triclinic ordered Sr2AsCl0.5Br0.5 in P-1, P-1 ordering / MACE-MPA-0 (machine-learned potential) / vt (polycrystal): 2.039 km s⁻¹ / elastic-constant Debye temperature TD: 210.4 K
tetragonal AgHg2AlSe4 in I-42m / PET-OMat-S (machine-learned potential) / isotropic shear modulus μ (Hill approximation): 15.85 GPa / polycrystalline Young's modulus (Hill): 42.62 GPa / C11: 59.43 GPa / C12: 39.96 GPa / C13: 39.36 GPa / C33: 55.26 GPa
tetragonal CuNi5Zn2 in I4/mmm, same cell size and shape as CuNi5Al2 / DFT (r2SCAN) / density of states N(E) averaged over approximately EF ± 0.2 eV: 0.764 states/eV per atom / spin polarisation in the vicinity of the Fermi level: -56.16 % / maximum site-projected spin moment: 0.516 μ_B
SnGe5Se12 in C2 / DFT (PBEsol) / mean atomic volume: 29.4 Å^3/atom
monoclinic LaY4LuO9 in Cm / DFT (PBEsol) / ΔHf: -3.60 eV per atom
double perovskite strontium aluminum tantalate, +1% biaxial strain parallel to (110) / r²SCAN0 / computed band gap: 6.14 eV
tetragonal Ir8Fe in I4/mmm / DFT-LDA / computed band gap: 0.00 eV
Ba4AgAu2Bi in R3m, R3m order with 75% unlike pairs / DFT (r2SCAN) / mean atomic volume: 35.1 Å^3/atom
cubic NpRu2 in Fd-3m / DFT (PBEsol) / magnetic moment: 0.88 μB/atom
tetragonal FeRu4In5 in P4/mmm, under an applied pressure of 10 GPa / MS-PBEl / density of states N(E) averaged over approximately EF ± 0.2 eV: 0.726 states/eV per atom / spin polarisation in the vicinity of the Fermi level: -15.02 % / maximum site-projected spin moment: 2.361 μ_B
tetragonal Mo4IrRhCu2 in P4/mmm / mBEEF / density of states N(E) averaged over approximately EF ± 0.2 eV: 1.037 states/eV per atom
trigonal Au4Ga3Sb3 in P3m1 / AM05 / ΔHf: -0.06 eV per atom
cubic TiMnFePt in F-43m / DFT (PBEsol) (remark: without LO-TO splitting) / top zone-centre optical mode: 255 cm^-1
cubic MoMnRuZn in F-43m / DFT (PBEsol) / ρ: 9.993 g/cc / avg. NN distance rNN: 2.578 angstrom / length of lattice vector a: 5.953 angstrom / ⟨d⟩ from the Ru site to its 8 NNs: 2.578 angstrom
tetragonal VCu in P4/mmm / hybrid DFT (HSE06) (remark: doubtful: it includes the strain energy of another functional's geometry) / ΔHf: 0.20 eV per atom
tetragonal Mn2CoAuSb2 in P-4m2 / DFT (PBEsol) / density of states N(E) averaged over approximately EF ± 0.2 eV: 0.302 states/eV per atom / spin polarisation in the vicinity of the Fermi level: 88.02 % / maximum site-projected spin moment: 3.550 μ_B
TaZrSTe3 in P3m1 / rVV10 / C33: 45.42 GPa / C44: 13.91 GPa / ν_VRH: 0.251
tetragonal BaCaSb in P4/nmm / DFT (PBEsol) / bulk modulus B: 30 GPa
trigonal W3S2Te4 in P3m1, under an applied pressure of 4.5 GPa / rev-vdW-DF2 / mean atomic volume: 21.5 Å^3/atom
orthorhombic ScHfNO2 in I212121 / DFT (r2SCAN) / electron effective mass m*: 0.66 m_e
monoclinic BaTiS4 in C2/c / DFT (PBEsol) (remark: doubtful) / directionally averaged hole effective mass (harmonic mean): 1.061 m_e
monoclinic BiSb3S3Te3 in Pm / evGW0@r²SCAN / computed band gap: 0.35 eV
cubic Pd3Ga in Pm-3m / PET-MAD-S 1.6 (machine-learned potential) / isotropic shear modulus μ (Hill approximation): 50.12 GPa / polycrystalline Young's modulus (Hill): 136.1 GPa / C11: 194.4 GPa / C12: 142.2 GPa / C44: 77.40 GPa / ν_VRH: 0.358
triclinic Zn3Cd3S5Se in P1 / hybrid DFT (HSE06) (remark: doubtful: it includes the strain energy of another functional's geometry) / ΔHf: -0.82 eV per atom